Simulation summary

Within PBEsol at r²SCAN's lattice, a C–Mg defect pair (C$_\text{O}$–Mg$_\text{Hf}$) in orthorhombic HfO$_{2}$ [Pca2$_{1}$] (charge +1, at a 3-fold site of O, C1 symmetry, local vibrational mode: the highest of 2) (remark: its lab check passed, but had no case like this) is found to have a harmonic wavenumber of 1081 cm-1. the reaction Cu(P(CH3)3)(acac)(g) + 3 Al(C2H5)3(g) → CuAl2(s) + Al(C2H5)2(acac)(g) + P(CH3)3(g) + 7/2 C2H4(g) + 7/2 C2H6(g) (acac: acetylacetonate) was studied in ωB97M(2) with measured sublimation enthalpies and rev-vdW-DF2's formation energy of the solid (remark: the same calculation in ωB97M-V missed its lab check), where its reaction enthalpy at 298 K equals -1.96 eV. a free-standing (001) slab of monoclinic (P21/c) HfO$_{2}$ with 6 cation layers (2×1 cell, bare, doped with 2 Sc for Hf and 1 O vacancy per 53 Å² cell, dopants in the middle layers) was studied in r²SCAN on r²SCAN+rVV10 geometries (remark: not checked against measurements), where its solution energy (taking up bixbyite Sc2O3 and giving off monoclinic HfO2) equals 0.772 eV per Sc and its magnitude of the change on doping in the vacuum-level step equals 0.48 eV. A B–Li defect pair (B$_\text{Si}$–Li$_\text{i}$) in α-quartz SiO$_{2}$ [P3$_{2}$21] (charge -1, spin 1/2, about C1 symmetry, nucleus: O with 2 Si at 1.60 to 1.75 Å and 1 Li at 2.09 Å, 1.75 Å from the atom with the most spin) was studied in r²SCAN on HSE06 geometries (remark: this charge is never the stable one), where its quadrupole coupling eQVzz/h of ¹⁷O equals -4.51 MHz and its net spin on the atom (in its Voronoi cell) equals 0.113 electrons.